First-principles data

We ran r2SCAN+rVV10 on a freestanding (110)-oriented HfO2 thin film 8 cation layers thick, cut from the ferroelectric orthorhombic Pca2_1 phase (top and bottom surfaces each with 1 NH replacing oxygen per 36 Å² cell, polar direction c) (remark: not checked against measurements) and found that its effective coordination number in cation layer 1 (counted from the surface, mean of both faces) is 5.3, its effective coordination number in cation layer 2 (counted from the surface, mean of both faces) is 6.55, its effective coordination number in cation layer 3 (counted from the surface, mean of both faces) is 6.9 and its effective coordination number in cation layer 4 (counted from the surface, mean of both faces) is 6.8.

We ran harmonic transition-state theory on optB88-vdW//rev-vdW-DF2 on HF(a) + O(a) → OH(a) + F(a) on Ir(111) (remark: the same calculation in rev-vdW-DF2 missed its lab check on barriers) and found that its log10 of the forward rate constant in s⁻¹ (200 °C, per site at unit coverages) is 9.4, its log10 of the forward rate constant in s⁻¹ (300 °C, per site at unit coverages) is 9.8 and its log10 of the forward rate constant in s⁻¹ (400 °C, per site at unit coverages) is 9.9.

When the transition state of the gas-phase abstraction Ru(CH2CHCHCH2)(PhEt) + Cl → Ru(cyclo[C(CH2CH2)CHCHCHCHCH])(CH2CHCHCH2) + HCl (doublet path; PhEt: ethylbenzene) is calculated with ωB97X-D3(BJ), the C-H distance (breaking bond) is 1.41 Å, the C-H Mayer bond order (breaking bond) is 0.41, the Cl-H distance (forming bond) is 1.46 Å and the Cl-H Mayer bond order (forming bond) is 0.62.

We ran r2SCAN+rVV10 on Ti on Cd's site in wurtzite CdS (space group P63mc) and found that its Bader charge of the Ti atom (defect charge +2) is 1.86 e, its Bader charge of the Ti atom (defect charge +1) is 1.71 e and its Bader charge of the Ti atom (defect charge 0) is 1.44 e.

We ran ωB97M-V//ωB97X-D3(BJ) on gaseous CuCl(NCMe) (name: (acetonitrile)chlorocopper) and found that its change in the cation's energy on relaxing from the neutral's geometry is -0.05 eV.

We ran rev-vdW-DF2 on r2SCAN+rVV10 geometries on an Ag atom adsorbed on free-standing defective graphene with a tetravacancy, one C and its first-neighbour shell being absent (remark: not checked against measurements; leaving the opening costs more) and found that its barrier to pass through the sheet from where it lands is 0.04 eV.

We ran r2SCAN+rVV10 on a full inhibitor layer of trichloro(propyl)silane (bound by Si(nPr)Cl3 → SiC3H7Cl* + 2 Cl*) on bare Ru(0001) (1.57 nm² cell, 1.3 molecules per nm²) (remark: this method missed its lab check on layers' densities and losses; the first product reacted further) and found that its mean reaction energy per molecule is -4.25 eV and its reaction energy of putting back the most weakly held molecule is -4.21 eV.

We ran r2SCAN ΔSCF on HSE06 geometries on an Al atom (bonded to 5 O at 1.77 to 1.96 Å; 1.8 Å into the amorphous Al2O3 from the interface) in a stack of amorphous Al2O3 on amorphous InGaZn4O7 (remark: atoms' shifts narrowly missed their lab check; one small model of the interface; the frozen core made Al's shifts 12% off in test molecules) and found that its core-level Al 2p binding-energy shift (relative to the mean line inside the amorphous Al2O3) is -0.03 eV.

When planar-constrained hexagonal h-AlN with 4.17% of the cations replaced by Yb (zero stress, one Al46Yb2N48 special quasirandom structure (SQS)) is calculated with r2SCAN+rVV10 (remark: the same calculation in HSE06 missed its lab check; 4f levels left out), the calculated band gap (counting any defect levels) is 3.8 eV.

When the aqueous cleavage of the Si-N bond of SiF3-NHSiH3 (a cluster model of silicon nitride) by water (helped by HF) (3 further explicit waters, etchant at 1 mol/L, associative path) is calculated with ωB97M-V/SMD//B3LYP-D4 (remark: this method missed its lab check), the electronic energy of the reactant complex relative to the separated reactants is -26.3 kJ/mol, the electronic energy of the first intermediate relative to the separated reactants (adduct) is -47.6 kJ/mol, the electronic energy of the second transition state relative to the separated reactants (4 H transfers) is -34.8 kJ/mol, the electronic energy of the second intermediate relative to the separated reactants (adduct) is -78.9 kJ/mol and the electronic energy of the product complex relative to the separated reactants is -108.7 kJ/mol.

When a freestanding (111)-oriented ZrO2 thin film 5 cation layers thick, cut from the ferroelectric orthorhombic Pca2_1 phase (c as the polar axis, H⁺ adsorbed on the negative surface and O exchanged for N on the positive surface, 1 of each per cell of area 46 Å²) is calculated with PBEsol on r2SCAN+rVV10 geometries (remark: not checked against measurements; sensitive to the arrangement of H), the vacuum level at the polarization's positive face minus that at its negative face is 0.41 eV.

We ran scalar-relativistic r2SCAN on an isolated neutral Rh–La atom pair (lowest state found, φ defined by V(r) = (Z_1Z_2e²/4πε_0r)φ(r)) (remark: not checked against measurements) and found that its screening function (0.8 Å apart) is 0.0145, its screening function (0.9 Å apart) is 0.0101 and its screening function (1 Å apart) is 0.00686.

We ran r2SCAN+rVV10 on a free-standing (110) film of 4 cation layers cut from rutile (P42/mnm) TiO2 (2×1 cell, with 2 × (O replaced by 2 F) on each face per 38 Å² cell) (remark: not checked against measurements) and found that its mean bond length in cation layer 1 (counted from the surface, mean of both faces) is 1.925 Å and its mean bond length in cation layer 2 (counted from the surface, mean of both faces) is 1.948 Å.

When an isolated neutral Co–Y atom pair (for the lowest-energy unrestricted determinant found) is calculated with scalar-relativistic r2SCAN, the expectation value of S² (0.6 Å apart) is 2.02, the expectation value of S² (0.7 Å apart) is 0.00, the expectation value of S² (0.8 Å apart) is 0.00, the expectation value of S² (0.9 Å apart) is 0.00, the expectation value of S² (1 Å apart) is 0.00 and the expectation value of S² (1.1 Å apart) is 0.00.

When wurtzite ZnO alloyed with Mg at 16.7% of the cation sites ((0001) film, 0% biaxial strain, one Zn40Mg8O48 SQS) is calculated with LDA (remark: not checked against measurements), the electromechanical coupling kt² is 9.4 %.

We ran r2SCAN-D4/SMD//B3LYP-D4 on ethylenediamine-mediated hydrolysis of the Si–O linkage in the SiO2 model compound Si(OSiH3)F2-OSiH3 under aqueous conditions (3 additional explicit H₂O, etchant at 1 mol L⁻¹, associative reaction path) (remark: this method missed its lab check; the change with temperature is unreliable) and found that its log10 of the Eyring rate per bond in s⁻¹ (80 °C, 1 mol/L of etchant) is 6.0.

When the gas-phase dissociative ionization e⁻ + TeMe2 → TeMe + CH3⁺ + 2 e⁻ is calculated with B2GP-PLYP-D3(BJ)//ωB97X-D3(BJ) (remark: not checked against measurements), the thermochemical threshold energy at 0 K is 11.92 eV.

We ran r²SCAN on interstitial H at the coincidence interface of NiAl(110) with Ru(0001) (one solute atom per 0.93 nm², matched at 8:15 surface cells, rotated by 30°, Ru strained by -0.2% and -2.2%) (remark: this method missed its lab check; an idealized interface, with no sites tried inside the Ru; the conductor would break within itself first) and found that its Rice-Wang change in the work of separation per solute atom (negative if embrittling) (solute on the NiAl fracture surface) is -0.58 eV and its change in the work of separation per area (solute on the NiAl fracture surface) is -0.10 J/m².

We ran DD-PBE0 on HSE06 geometries on the vacancy–vacancy complex (VGe–VSi) in zinc blende Si0.5Ge0.5 (an ordered alloy, charge -1, spin 1/2, about C1 symmetry, nucleus: Ge with 4 Si at 2.41 to 2.60 Å, 5.32 Å from the atom with the most spin) (remark: the ground state is unsure; sensitive to the k-mesh) and found that its net spin on the atom (in its Voronoi cell) is 0.033 electrons.

We ran transition-state theory on rev-vdW-DF2//r2SCAN+rVV10 on the reaction Ru(tmm)(CO)3 → Ru(tmm)(CO)2* + CO* (Ru(tmm)(CO)3 = tricarbonyl(trimethylenemethane)ruthenium) at a full inhibitor layer of (dimethylamino)trimethylsilane (bound by SiMe3(NMe2) → SiC5H14N* + ½ H2; 1.8 per nm²) on bare (111) face of platinum (A = 1.67 nm², P = 10 Pa) (remark: not checked against measurements; from a constrained structure, not a true saddle; the inhibitors move aside, over an unknown barrier; the top may be a constrained point on the way into the layer; with estimated vibrations) and found that its log10 of the net rate per site in s⁻¹, ignoring competing reactions (150 °C) is -10.4, its log10 of the net rate per site in s⁻¹, ignoring competing reactions (250 °C) is -8.7 and its log10 of the net rate per site in s⁻¹, ignoring competing reactions (350 °C) is -7.6.

When the gas-phase dissociative electron attachment e⁻ + ZnMe(NEt2) → Zn(NEt2) + CH3⁻ is calculated with B2GP-PLYP-D3(BJ)//ωB97X-D3(BJ) (remark: not checked against measurements), the thermochemical threshold energy at 0 K is 3.26 eV.

When w-ZnO with 8.33% Se on the anion sublattice (Zn48O44Se4 periodic cell, no epitaxial constraint, relaxed lattice, free of domain walls) is calculated with LDA (remark: not checked against measurements), the elastic constant C11 is 202 GPa, the elastic constant C12 is 123 GPa, the elastic constant C13 is 112 GPa, the elastic constant C33 is 229 GPa and the elastic constant C44 is 36 GPa.

We ran LAK + Landauer transport on the Σ43 (556)[1-10] symmetric tilt grain boundary in bcc Ta (remark: the same calculation in r2SCAN missed its lab check; a lower structure may exist; may depend on the cell's size) and found that its specific resistance is 1.37 fΩ m², its mean electron reflection probability is 69.1 % and its Landauer conductance per area is 0.5048 ×10¹⁵ S/m².

We ran r²SCAN on an O atom (bonded to 2 In and 1 Ga; 2.57 Å from the defect) at interstitial H (charge -1; as H on metal; nearest metals Ga at 1.8 Å, In at 1.9 Å, Ga at 2.7 Å, Zn at 3.0 Å and In at 3.1 Å) in amorphous InGaZnO4 (a-InGaZnO4) (remark: not checked against measurements; a learned potential made the glass; usually not the lowest form at this charge; without the cell's charged background, about 0.2 eV higher per unit of positive charge; with the core hole its sign may differ) and found that its initial-state O 1s binding-energy shift (relative to its element's mean in the defect-free film) is -0.06 eV and its initial-state O 1s binding-energy shift (relative to the same atom without the defect) is -0.17 eV.

We ran PBEsol on O at the coincidence-lattice interface between Rh(111) and Si-terminated 3C-SiC(111) (A = 0.75 nm² per solute, coincidence lattice of 4:3 surface meshes, azimuthal rotation 30°, SiC strained by 0.7% and 0.7%) (remark: not checked against measurements; an idealized interface, with no sites tried inside the SiC) and found that its segregation energy from an interstitial site in bulk Rh (negative if bound) (most stable site) is -1.74 eV.

We ran rev-vdW-DF2 on solid Ru(cod)(C7H5F3) (C7H5F3 has SMILES FC(F)(F)c1ccccc1) (molecular lattice, space group P212121, primitive-cell Z = 4) and found that its density is 1.848 g/cm³, its shortest lattice constant is 8.174 Å, its middle lattice constant is 11.006 Å and its longest lattice constant is 14.196 Å.

When a surface Al atom (bonded to 4 O, and to Cl of the adsorbate; 1.0 Å below the adsorbate-free surface's top heavy atom) beside reacted HfCl4 (split into Cl3Hf (on Al and O) and Cl (on Al)) on bare a-Al2O3 (adsorbed at an areal density of 0.90/nm²) is calculated with r2SCAN+rVV10 (remark: one small patch, and a learned potential made the glass; other products may be lower), the shortest bond length Al-O is 1.80 Å, the longest bond length Al-O is 1.91 Å and the bond length Al-Cl (to the adsorbate) is 2.23 Å.

When the gas-phase reaction Hf(CH3)2Cp2 + C6H5OH → Hf(OC6H5)(CH3)Cp2 + CH4 (second reactant: a molecular model of a phenolic hydroxyl; surface modeled: an oxidised carbon mask, or a resist) is calculated with transition-state theory with Eckart tunneling on r2SCAN-D4//ωB97X-D3(BJ) (remark: not checked against measurements), the log10 of the rate constant in cm³ molecule⁻¹ s⁻¹ (100 °C, high-pressure limit) is -19.5, the log10 of the rate constant in cm³ molecule⁻¹ s⁻¹ (200 °C, high-pressure limit) is -19.0, the log10 of the rate constant in cm³ molecule⁻¹ s⁻¹ (300 °C, high-pressure limit) is -18.7 and the log10 of the rate constant in cm³ molecule⁻¹ s⁻¹ (400 °C, high-pressure limit) is -18.5.

When polar orthorhombic (Pca21) ZrO2 with Fe on 18.8% of the cation sites and compensating vacancies on 4.69% of the O sites (stress-free, one quasi-random Zr26Fe6O61 cell, uniform polarization reversal through the tetragonal structure) is calculated with HSE06 on r2SCAN+rVV10 geometries (remark: not checked against measurements; includes an atom's hop to another site; probably an upper bound; an electronic state is unsure), the switching barrier is 17.1 meV per formula unit.

We ran scalar-relativistic MP2 on the isolated neutral Ne–Ne diatomic system (for the lowest-energy unrestricted determinant found) (remark: unlike r2SCAN's) and found that its net number of unpaired spins (0.4 Å apart) is 0.00 and its net number of unpaired spins (1 Å apart) is 0.00.

When N on O's site in β-Ga2O3 (space group C2/m) (threefold (two tetrahedral Ga neighbors) O site, charge +1, N relaxed off the site, no free-carrier scattering, 1e20 defects/cm³) is calculated with PBEsol (partly with r2SCAN force constants) + T-matrix and Boltzmann transport (remark: the same calculation in r2SCAN missed its lab check on dopants that give free carriers; the defect's scattering is probably a little low; the longest shear waves are probably too slow), the mean phonon-defect scattering rate (1 THz) is 0.21 ns⁻¹.

We ran HSE06 on a N dopant on an O site (NO) in cubic Y2O3 (charge 0, spin 1/2, about C1 symmetry, nucleus: Y with 5 O at 2.26 to 2.32 Å and 1 N at 2.29 Å, 2.29 Å from the atom with the most spin) (remark: the isotropic part lacks core polarization) and found that its principal ⁸⁹Y hyperfine value (smallest in size) is 7.66 MHz, its principal ⁸⁹Y hyperfine value (middle in size) is 8.13 MHz and its principal ⁸⁹Y hyperfine value (largest in size) is 8.43 MHz.